First-principles data

Q: What does GGA-PBEsol give for P at the (210)[001] Σ5 STGB of bcc W (boundary loaded with 1.11 solute atoms per nm²) (remark: the same calculation in r2SCAN missed its lab check)?
A: The segregation energy from its most stable site in bulk W (negative if bound) (most stable site) is -3.14 eV.